We ran r²SCAN+rVV10 on C<sub>22</sub>H<sub>16</sub>CuN<sub>10</sub>O<sub>6</sub> (No. 2) and found that its mean atomic volume is 9.6 Å^3/atom.